When Ga on In's site next to a vacancy of In in bixbyite In2O3 [Ia-3] (on the In site with 6 O neighbours at a mean 2.19 Å and the In site with 6 O neighbours at a mean 2.19 Å, net spin 1 μB at charge -2 and 0 μB at charge -3, in a metastable form at charge -3) is calculated with DD-r²SCAN (remark: one charge is never the lowest (negative U); such barriers missed their lab check, and real ones can be far lower), the classical activation energy for electron capture at charge -2, from the CC diagram is 0.07 eV and the Marcus activation energy for electron capture by the defect in charge state -2 is 0.06 eV.
We ran r²SCAN on a Cl dopant on a C site paired with a vanadium dopant on a Si site in 4H-carborundum (on the quasi-cubic site of C and the quasi-cubic site of Si, net spin 2 μB at charge +2 and 3 μB at charge +1) (remark: the spin is unsure; from an extrapolated curve; such barriers missed their lab check, and real ones can be far lower) and found that its classical thermal barrier for hole capture from the 1D configuration-coordinate model, starting charge state +1 is 0.55 eV.
When a Sr dopant on an Al site ($\mathrm{Sr_{Al}}$) in w-aluminium nitride (net magnetization 2 μB (q = +1), 1 μB (q = 0)) is calculated with DD-r²SCAN (remark: from an extrapolated curve; such barriers missed their lab check, and real ones can be far lower), the classical thermal barrier for hole capture from the 1D configuration-coordinate model, starting charge state 0 is 0.07 eV.
We ran HSE06 on a Si dopant on an Y site ($\mathrm{Si_{Y}}$) in cubic yttrium sesquioxide [Ia$\bar{3}$] (Y site with 6 O ligands, mean bond length 2.28 Å, net spin moment 0 μB when the charge is -1 and 1 μB when it is -2, metastable geometry at charge -1) (remark: it has rearranged away from the named sites; such barriers missed their lab check, and real ones can be far lower) and found that its classical activation energy for electron capture at charge -1, from the CC diagram is 0.01 eV and its Marcus activation energy for electron capture by the defect in charge state -1 is 0.01 eV.